Computed values

According to TASK, Sr2TeCl2 [#164] has a conduction-band effective mass of 0.54 m_e.